First-principles data

Within RPBE at r2SCAN's lattice, a native nitrogen interstitial next to a native nitrogen interstitial in wurtzite gallium(III) nitride (charge state 0, C1 symmetry) is found to have a bond length N-N (the shortest at the defect) of 1.247 Å.

GaMe3 adsorbed on bare monoclinic WO3(001) (coverage 0.92 per nm², reacted: split into GaC2H6 (on O) and CH3 (on O), 1 Ga-C bond opened) was studied in rev-vdW-DF2//r2SCAN+rVV10 (remark: not checked against measurements; electrons probably enter the slab's conduction band, so it's sensitive to the cell and method; other products may be lower), where its reactive adsorption energy from the gas (negative if exothermic) equals -1.73 eV.

Within DFT-HSE06, gallium-site scandium in CuAu-type InGaAs₂ (atomically ordered alloy, global-minimum geometry for each charge state q) (remark: not checked against measurements) is found to have a change in formation energy at a hydrostatic volume change of -1.5% (charge 0) of 69 meV, a change in formation energy at a hydrostatic volume change of +1.5% (charge 0) of -67 meV, a change in formation energy at -2% biaxial strain in the (001) plane (charge 0) of 140 meV, a change in formation energy at +2% biaxial strain in the (001) plane (charge 0) of -150 meV, a change in formation energy at -1% strain under uniaxial stress along [100] of the tetragonal cell (charge 0) of 34 meV and a change in formation energy at +1% strain under uniaxial stress along [100] of the tetragonal cell (charge 0) of -37 meV.

2H-WSe₂ (P63/mmc) with 6.25% of the Se atoms replaced by Sb (2.0×10²¹ cm⁻³) (neutral dopants periodically arranged in the layered bulk, cell fixed to the undoped r2SCAN+rVV10 one, spin-orbit interaction omitted) was studied in HSE06 on r2SCAN+rVV10 geometries (remark: not checked against measurements; unreliable, as the coarse k-mesh may polarize the carriers falsely), where its spin splitting of the valence band edge (minority minus majority) equals 0.018 eV and its spin splitting of the conduction band edge (minority minus majority) equals 0.020 eV.

An In atom (bonded to 4 O; to 5 O without the defect; 2.33 Å from the defect) at an O vacancy (charge 0; the missing O was bonded to 4 In; nearest metals In at 1.9 Å, In at 2.3 Å, In at 2.6 Å, In at 2.6 Å and In at 2.8 Å) in amorphous oxide with a metal composition of In:Ga:Zn = 3:1:1 was studied in HSE06 on r2SCAN geometries (remark: such values missed their lab check, which had only other elements; a learned potential made the glass; it may ionize in a larger cell), where its quadrupole coupling C_Q of ¹¹⁵In equals -368 MHz.

A surface O atom (bonded to H and Si, and to Ga of the adsorbate; donating an H bond to O; level with the adsorbate-free surface's top heavy atom) beside intact adsorbed Ga(iPr)3 on hydroxylated α-cristobalite SiO₂(101) (single silanols, 4.9 OH/nm²) (coverage 0.61 × 10¹⁴ cm⁻²) was studied in HSE06 ΔSCF on r2SCAN+rVV10 geometries (remark: its lab check passed, but had no case like this), where its core-level O 1s binding energy (from the vacuum level of the adsorbate-free surface, calibrated to one measured line) equals 538.68 eV and its core-level O 1s binding-energy shift (relative to the substrate's own line) equals 0.73 eV.

Within r2SCAN+rVV10//rev-vdW-DF2, (CH3)2NNH2 adsorbed on Mo(110) precovered with 5.3 I per nm² (1.12 nm² cell) (remark: the same calculation in rev-vdW-DF2 missed its lab check on clean surfaces) is found to have an adsorption energy (negative if bound) of -1.13 eV and a change in adsorption energy from the clean surface (positive if weaker) of 0.84 eV.

Within DD-PBE0 on HSE06 geometries, aluminum-site zirconium next to aluminum-site zinc in α-aluminium oxide (#167) (charge +1, spin 1/2, about C1 symmetry, nucleus: O with 3 Al at 1.86 to 1.94 Å and 1 Zn at 2.20 Å, 2.7 Å from the atom with the most spin) is found to have an isotropic ¹⁷O hyperfine coupling a of -4.69 MHz, an axial ¹⁷O hyperfine coupling b (A∥ = a + 2b) of -4.37 MHz, a quadrupole coupling eQVzz/h of ¹⁷O of 2.60 MHz and a net spin on the atom (in its Voronoi cell) of 0.022 electrons.

The hydrogen interstitial next to germanium-site aluminum in quartz-type germanium oxide (charge 0, atom: O with 1 H at 0.99 Å, 1 Ge at 1.82 Å and 1 Al at 1.89 Å, 1.0 Å from the defect) was studied in PBEsol ΔSCF on r2SCAN geometries (remark: such values missed their lab check), where its core-level O 1s binding-energy shift (relative to the perfect crystal) equals 1.94 eV.

t-ZrO₂:Al (P42/nmc) with 12.5% Al on the cation sublattice and 3.12% charge-compensating V_O on the O sublattice (Zr₂₈Al₄O₆₂ SQS supercell, one configuration, matched to the polar phase's (001) plane at -2% biaxial strain, own lowest-energy orientation) was studied in r2SCAN+rVV10 (remark: the tetragonal cell is distorted, and is tetragonal only on average), where its effective coordination number of Al equals 4.3, its mean bond length of Al equals 1.830 Å, its effective coordination number of Zr equals 6.6, its mean bond length of Zr equals 2.134 Å, its effective coordination number of O equals 3.1 and its mean bond length of O equals 2.082 Å.

Within DFT-r2SCAN, an extra nickel atom in amorphous SiO₂ with an OH content of one group per six Si atoms (q = 0, average of the lowest-energy sites of the cells) (remark: the glass is a bond-switching model) is found to have a Bader charge of Ni of 1.15 e and a net spin moment of 2 μB.

gaseous Ru(tBu-dad) (name: (1,4-di-tert-butyl-1,4-diazabutadiene)ruthenium) was studied in G0W0@ωB97X-D3(BJ)//ωB97X-D3(BJ) (remark: not checked against measurements; a ground state's spin is unsure), where its binding energy of occupied level 25 (counted from the highest, with levels of like energy grouped) equals 15.5 eV, its binding energy of occupied level 26 (counted from the highest, with levels of like energy grouped) equals 16.4 eV, its binding energy of occupied level 27 (counted from the highest, with levels of like energy grouped) equals 16.7 eV, its binding energy of occupied level 28 (counted from the highest, with levels of like energy grouped) equals 18.0 eV, its binding energy of occupied level 29 (counted from the highest, with levels of like energy grouped) equals 18.8 eV and its binding energy of occupied level 30 (counted from the highest, with levels of like energy grouped) equals 21.3 eV.

Within BEEF-vdW on rev-vdW-DF2 geometries, an ordered monolayer of the phosphonic acid C6H6F9O3P (R-PO(OH)2 → RPO3H* + H*, R = 1H,1H,2H,2H-perfluorohexyl, H* on a surface anion) on adsorbate-free rutile-type TiO₂(110) (molecules packed at 2.61 per nm², 1 to a cell) (remark: this kind of calculation missed its lab check; sensitive to the slab's thickness; such changes were mostly too negative) is found to have a change in work function on coating (the step in the vacuum level, with no band bending) of 0.29 eV.

polar o-Hf₀.₇₅Zr₀.₂₅O₂ with 6.25% of the cations replaced by Ti (relaxed lattice parameters and positions (zero stress), one Hf₂₃Zr₇Ti₂O₆₄ SQS, no configurational averaging) was studied in r2SCAN+rVV10 (remark: not checked against measurements), where its mean optical permittivity equals 4.94.

Within HSE06 on r2SCAN geometries, an additional manganese atom in the amorphous HfO₂ matrix (in charge state +3, E_F = (E_VBM + E_CBM)/2, averaged over the most favourable site per cell) (remark: not checked against measurements; a learned potential made the glass; the glass settled further in some cells) is found to have a solution energy (against a free Mn atom) of -3.09 eV.

Within DFT-PBEsol, antipolar orthorhombic (Pbca) HfO2 with Ti on 6.25% of the cation sites (clamped to the polar phase's (001) plane at 0% biaxial strain, in its own lowest orientation, one quasi-random Hf30Ti2O64 cell) (remark: not checked against measurements) is found to have an energy relative to the polar Pca21 film of -12.9 meV per formula unit.